First-principles data

When tetragonal AgLaOS (001) covered by cubic ZrC (100) is calculated with r2SCAN+rVV10 (remark: this method failed a lab check: work of separation), the ideal work of separation (W<sub>sep</sub>) is 1.46 J/m2.
When rhombohedral RbLaSe<sub>2</sub> (0001) covered by orthorhombic SnS (100) is calculated with r2SCAN+rVV10, the ideal work of separation (W<sub>sep</sub>) is 0.230 J/m2, the shortest distance across the interface is 3.39 Å and the interface dipole Δ is 1.09 eV.
When rhombohedral MoS<sub>2</sub> (0001) covered by orthorhombic AlGaN<sub>2</sub> (100) [wurtzite (11-20)] is calculated with r2SCAN+rVV10, the ideal work of separation (W<sub>sep</sub>) is 0.382 J/m2, the shortest distance across the interface is 2.83 Å and the interface dipole Δ is 0.145 eV.
When cubic PbSe (111) covered by hexagonal Co (0001) is calculated with r2SCAN+rVV10 (remark: this method failed a lab check: work of separation), the ideal work of separation (W<sub>sep</sub>) is 0.750 J/m2.
We ran r2SCAN+rVV10 on orthorhombic K<sub>2</sub>PtS<sub>2</sub> (011) covered by hexagonal GaN (10-10) and found that its ideal work of separation (W<sub>sep</sub>) is 0.671 J/m2, its shortest distance across the interface is 2.54 Å and its interface dipole Δ is 2.38 eV.
We ran r2SCAN+rVV10 on hexagonal Ti<sub>2</sub>AlN (10-10) covered by rhombohedral PtCoO<sub>2</sub> (01-12) and found that its ideal work of separation (W<sub>sep</sub>) is 2.32 J/m2, its shortest distance across the interface is 1.96 Å and its contact potential is 1.16 eV.
We ran r2SCAN+rVV10 on orthorhombic Fe<sub>3</sub>Al<sub>2</sub>Si<sub>4</sub> (010) covered by tetragonal In (001), lattice match 3 and found that its ideal work of separation (W<sub>sep</sub>) is 2.07 J/m2, its shortest distance across the interface is 2.65 Å and its contact potential is 0.0123 eV.
When orthorhombic Ru<sub>4</sub>Si<sub>3</sub> (001) covered by orthorhombic Ru<sub>2</sub>Si (001) is calculated with r2SCAN+rVV10, the ideal work of separation (W<sub>sep</sub>) is 5.49 J/m2, the shortest distance across the interface is 2.37 Å and the contact potential is 0.157 eV.
When Pnma Ca2SiO4(010) on I-42d CuGaS2(101) is calculated with r2SCAN+rVV10, the ideal work of separation (W<sub>sep</sub>) is 1.43 J/m2, the shortest distance across the interface is 1.84 Å and the interface dipole Δ is -2.97 eV.
When Rh(111) on ZrO2(210) (polar orthorhombic hafnia structure) is calculated with r2SCAN+rVV10 (remark: this method failed a lab check: a work of adhesion's change between two substrates), the separation work is 1.38 J/m2, the W<sub>ad</sub> (capped at 2γ_metal) is 1.38 J/m2 and the θ<sub>c</sub> is 119 °.
We ran r2SCAN+rVV10 on Cmc21 Si2N2O(110) on P-3m1 TiS2(0001) and found that its ideal work of separation (W<sub>sep</sub>) is 0.452 J/m2, its shortest distance across the interface is 1.72 Å and its interface dipole Δ is 0.0761 eV.
We ran r2SCAN+rVV10 on tetragonal HfO<sub>2</sub> (001) covered by orthorhombic GeAsSe (001) and found that its ideal work of separation (W<sub>sep</sub>) is 0.462 J/m2, its shortest distance across the interface is 3.04 Å and its interface dipole Δ is -0.885 eV.
When rhombohedral Y<sub>6</sub>WO<sub>12</sub> (10-11) covered by tetragonal Ni<sub>3</sub>P (110) is calculated with r2SCAN+rVV10 (remark: this method failed a lab check: work of separation), the ideal work of separation (W<sub>sep</sub>) is 1.29 J/m2.
When cubic NbN (100) covered by cubic TiN (100) is calculated with r2SCAN+rVV10, the ideal work of separation (W<sub>sep</sub>) is 3.48 J/m2, the shortest distance across the interface is 2.12 Å and the contact potential is -0.285 eV.
We ran r2SCAN+rVV10 on cubic AgSbF<sub>6</sub> (110) covered by cubic Ag (110) (remark: this method failed a lab check: work of separation) and found that its ideal work of separation (W<sub>sep</sub>) is 0.895 J/m2.
We ran r2SCAN+rVV10 on rhombohedral PdCoO<sub>2</sub> (01-12) covered by orthorhombic W<sub>2</sub>C (101) and found that its ideal work of separation (W<sub>sep</sub>) is 3.23 J/m2, its shortest distance across the interface is 1.94 Å and its contact potential is -0.687 eV.